| formula | space group | case | experimental value | method | remark | result |
|---|---|---|---|---|---|---|
| ZrMoIr2Si2 | Pmc21 | at 4 GPa | - | DFT (PBEsol) | - | volume 14.6 Å³/atom |
| Hf₃VO₈ | C2/m, monoclinic | - | - | SevenNet-l3i5 (machine-learned potential) | - | shear modulus (Hill average) 86.07 GPa; Young's modulus (Hill average) 227.4 GPa; Poisson's ratio (Hill average) 0.321; longitudinal speed of sound in a polycrystal 6.324 km/s; transverse speed of sound in a polycrystal 3.248 km/s; elastic Debye temperature 471.5 K |
| ordered Ba₀.₅Sr₀.₅TiO₃ | Fm-3m, cubic | -1.5% uniaxial strain along [111] | - | DFT (PBEsol) | - | hole mass (harmonic mean over directions) 1.139 m_e; energy relative to the unstrained cell 2.613 meV/atom; uniaxial stress, positive in tension -4.567 GPa |
| Bi₂Sb₄SeTe₈ | Cm, monoclinic | - | - | PET-OMat-S+D3(BJ) (machine-learned potential) | - | formation energy -0.17 eV/atom |
| TaMoC₂ | P-3m1, trigonal | - | - | DFT (PBE) | - | density of states within about 0.2 eV of the Fermi level 0.576 states/eV per atom; mean Fermi velocity 3.851 10⁵ m/s; shear modulus (Hill average) 190.8 GPa; Young's modulus (Hill average) 477.6 GPa; elastic constant C11 515.0 GPa; elastic constant C12 141.2 GPa |
| Co₃Cu | Cmmm, orthorhombic | - | - | WC | doubtful: it includes the strain energy of another functional's geometry | formation energy 0.13 eV/atom |
| Zr₃Mo₃Si₂ | R32, rhombohedral | +2% biaxial strain in the (0001) plane | - | DFT (PBEsol) | - | volume 17.0 Å³/atom |
| tetragonal perovskite monostrontium ruthenate | I4/mcm, tetragonal | +2.4% uniaxial strain along [100] | unstrained SrRuO3 (perovskite, Pnma): ordered moment = 1.4 μB (for Ru, neutron diffraction) | WC | - | density of states within about 0.2 eV of the Fermi level 0.570 states/eV per atom; spin polarisation near the Fermi level -19.05 %; largest spin moment on one atom 1.023 μB |
| BaFeC₂O₆ | R-3c, rhombohedral | - | - | PBE+U | - | calculated gap between filled and empty bands at the mesh's k-points, which can be wider than the band gap (0 if under 0.1 eV) 3.87 eV |
| Nb₇Co₆ | R-3m, rhombohedral | - | - | MACE-MPA-0 (machine-learned potential) | - | formation energy -0.19 eV/atom |
| omega-phase titanium | - | at 6 GPa | - | vdW-DF | - | density of states within about 0.2 eV of the Fermi level 0.988 states/eV per atom |
| LiAgCl2 | R3m | - | - | DFT (PBEsol) | - | lowest optical phonon at the zone centre (negative if imaginary) 34.89 cm⁻¹; mean electronic relative permittivity 3.227; long-wavelength refractive index (mean over directions) 1.796; birefringence (extraordinary less ordinary index) 0.003 |
| PdAu₄ | C2/m, monoclinic | +3% biaxial strain in the (010) plane, other dimensions held | - | DFT (PBEsol) | doubtful | energy relative to the unstrained cell 32.01 meV/atom |
| ordered Hf₀.₅Zr₀.₅O₂ | R-3m, rhombohedral | at 8 GPa | - | PET-OMat-S (machine-learned potential) | - | volume 10.7 Å³/atom |
| ordered Cd₀.₈Zn₀.₂S₀.₆Se₀.₄ | R3m, rhombohedral | - | - | DFT (PBEsol) | - | hole mass (harmonic mean over directions) 0.238 m_e |
| ordered Ta₀.₅Nb₀.₅P | Pmmn, orthorhombic | - | - | DFT (r2SCAN) | - | volume 16.2 Å³/atom |